Calculated properties

Calculations on CsRbOsO4 [#5] with TM yield a formation enthalpy of -1.31 eV/atom.
With DFT-PBEsol, we obtain for LaNi [#194] a formation enthalpy of -0.24 eV/atom. In the lab, LaNi (Cmcm) shows a formation enthalpy of -49.6 kJ/mol, or -0.257 eV/atom (298 K, high temperature calorimetry).
With DFT-PBEsol, we obtain for MgCd2Zn2O5 [#1] (remark: doubtful: it relaxed to a cell whose proportions differ from the given one's by over 8%) a formation enthalpy of -1.52 eV/atom.
Calculations on Co2NiGe3 [#123] with DFT (r2SCAN) yield a formation enthalpy of 0.08 eV/atom.
Calculations on C6H4Br2O2S [Pc] with MS0 (remark: doubtful: it includes the strain energy of another functional's geometry) yield a formation enthalpy of -0.19 eV/atom.
With PBEsol+D3(BJ), we obtain for PbGaBO4 [Pnma] (remark: doubtful: it includes the strain energy of another functional's geometry) a formation enthalpy of -1.97 eV/atom.
With DFT (r2SCAN), we obtain for CoPt3Mn4 [C2/m] (remark: not the ground state) a formation enthalpy of -0.31 eV/atom.
Calculations on La2Ni3MnGa4 [#115] with MS-B86bl (remark: doubtful: it includes the strain energy of another functional's geometry) yield a formation enthalpy of -0.51 eV/atom.
Calculations on IrCoPbO6 [#162] with mBEEF (remark: doubtful: it includes the strain energy of another functional's geometry) yield a formation enthalpy of -0.95 eV/atom.
Calculations on LaOs2Hg2C [#123] with DFT (r2SCAN) yield a formation enthalpy of 0.10 eV/atom.
Calculations on Pt6In [#148] with PET-OMat-S (machine-learned potential) yield a formation enthalpy of -0.06 eV/atom.
With DFT (r2SCAN), we obtain for SrZrO3 [#167] a formation enthalpy of -3.64 eV/atom. Experimentally, SrZrO3 (Pnma) has a formation enthalpy of -1767.3 kJ/mol (298 K).
Calculations on Sc2Te3 [R-3c] with DFT-PBEsol yield a formation enthalpy of -1.19 eV/atom.
With DFT-PBEsol, we obtain for Mg2AuAlTe4 [I-42m] a formation enthalpy of -0.52 eV/atom.
With RPA@r2SCAN, we obtain for In2B2N3As [#156] a formation enthalpy of 0.17 eV/atom.
With hybrid DFT (HSE06), we obtain for In6BAs7 [#160] (remark: doubtful: it includes the strain energy of another functional's geometry) a formation enthalpy of -0.16 eV/atom.